| Formula | Space group | Case | Theory | Remark | Quadrupole coupling eQVzz/h of ⁶⁹Ga [MHz] | Net spin on the atom (in its Voronoi cell) [electrons] |
|---|---|---|---|---|---|---|
| wurtzite GaN | P63mc | Fe on Ga's site, charge -1, spin 2, about Cs symmetry, nucleus: Ga with 4 N at 1.90 to 1.96 Å, 3.19 Å from the atom with the most spin, mean of 2 alike | PBEsol on HSE06 geometries | not a gapped ground state in this method | -12.1 | 0.009 |
| β-Ga2O3 | - | point defect Mg_Ga, charge +1, spin 1, on the Ga site with 6 O at a mean 2.00 Å, about C1 symmetry, nucleus: Ga with 4 O at 1.81 to 1.90 Å, 4.58 Å from the atom with the most spin | DD-PBE0 on HSE06 geometries | - | 31.6 | -0.005 |